First-principles data

[r2SCAN+U (on a learned potential's structures, which DFT didn't relax again where its forces were small, with any size correction from that potential's own relaxations)] Rh2O3(II)-type diiron trioxide, ion: O, by: vacancy, directions: 1: migration barrier for O by vacancies along the easiest path = 0.85 eV
[r2SCAN+U (on a learned potential's structures, which DFT didn't relax again where its forces were small, with any size correction from that potential's own relaxations)] Mg3NiO4 in Cm, ion: O, by: vacancy, directions: 1 (remark: here with no correction for the supercell's size): migration barrier for O by vacancies along the easiest path = 1.02 eV
[r2SCAN+U (on a learned potential's structures, which DFT didn't relax again where its forces were small, with any size correction from that potential's own relaxations)] NiAlCrO4 in No. 74, ion: O, by: vacancy, directions: 1 (remark: here with no correction for the supercell's size): migration barrier for O by vacancies along the easiest path = 1.32 eV